DFT results

crystal; symmetry; system; theory; CRTA Seebeck coefficient α at an n-type carrier density of 10²⁰ cm⁻³ and 300 K [uV/K]; CRTA Seebeck coefficient α at a p-type carrier density of 10²⁰ cm⁻³ and 300 K [uV/K]
As1 Ge1 Na1; R3m, No. 160; temperature: 300, doping: 20; a constant relaxation time in r²SCAN with spin-orbit coupling; -122; 146
Bi2SeCl; R-3m; temperature: 300, doping: 20; a constant relaxation time in r²SCAN with spin-orbit coupling; -135; 144
Br1 Cl1 Hf2; R3m, No. 160; temperature: 300, doping: 20; a constant relaxation time in PBE with spin-orbit coupling; -98; 21
Bi2 Li3 Y1; P-3m1, No. 164; temperature: 300, doping: 20; a constant relaxation time in r²SCAN with spin-orbit coupling; -29; -4